r²SCAN predicts that AgBiS2 (R-3m) has a relative mass loss Δm/m_0 for the first S removal step of 2.8 %.
r²SCAN predicts that NaAgS5 (P2/c) has a relative mass loss Δm/m_0 for the first S removal step of 11.0 %.
r²SCAN predicts that InSiS3 (P-31m) has a relative mass loss Δm/m_0 for the first S removal step of 26.8 %.
r2SCAN+rVV10 gives ScSbS4 (P-1) a relative mass loss Δm/m_0 for the first S removal step of 10.9 %.